DFT results

## tetragonal In₂Pd₂Ni₄N (P4/mmm, No. 123)
r2SCAN results
shear elastic modulus: 58 GPa
E: 157 GPa

## orthorhombic Ti₂MnLaO₆ (Pmc2₁, No. 26)
r2SCAN results
shear elastic modulus: 75 GPa
E: 196 GPa

## tetragonal WBeZn₂N₄ (I-4, No. 82)
r2SCAN results
shear elastic modulus: 85 GPa
E: 219 GPa

## hexagonal InSc₂Cu₃O₆ (P6₃/mcm, No. 193)
r2SCAN results
shear elastic modulus: 43 GPa
E: 118 GPa

## orthorhombic Tc₂P (Pnma, No. 62)
r2SCAN results
shear elastic modulus: 163 GPa
E: 408 GPa

## tetragonal Sc₂GeS (P4/nmm, No. 129)
r2SCAN results
shear elastic modulus: 46 GPa
E: 116 GPa

## tetragonal Zr₂LaSi (P4₂/n, No. 86)
r2SCAN results
shear elastic modulus: 34 GPa
E: 89 GPa

## orthorhombic SnPtSe (Pca2₁, No. 29)
r2SCAN+rVV10 results
shear elastic modulus: 64 GPa
E: 163 GPa